PBEsol gives Sc5S6 in C2/m a Debye temperature from elastic constants of 521.7 K.
PBEsol predicts that Be2GeSiAs4 in I-4 has a Debye temperature from elastic constants of 429.8 K.
HSE06 gives TiIr2Ga in I4/mmm a Debye temperature from elastic constants of 408.8 K.
MACE-MPA-0 (machine-learned potential) predicts that SnSbO2Cl in Cmcm has a Debye temperature from elastic constants of 228.9 K.
MACE-MPA-0 (machine-learned potential) predicts that Mn2Ti3O8 in C2/m (remark: not the ground state) has a Debye temperature from elastic constants of 485.4 K.
PBEsol predicts that Pd8AgZn2 in C2/m has a Debye temperature from elastic constants of 302.9 K.
r²SCAN gives Pt2Ni3Si2 in C2/m a Debye temperature from elastic constants of 346.6 K.
PBEsol gives MgZn3Se3Te in R3m a Debye temperature from elastic constants of 240.5 K.
PBEsol predicts that NaAlSn2O6 in R3 has a Debye temperature from elastic constants of 569.9 K.
PBEsol gives Ga3Al2N2P3 in Cm a Debye temperature from elastic constants of 522.5 K.
PBEsol gives La2Ni2Zn in C2/m a Debye temperature from elastic constants of 212.6 K.
r²SCAN predicts that YInSnBr6 in P312 has a Debye temperature from elastic constants of 102.2 K.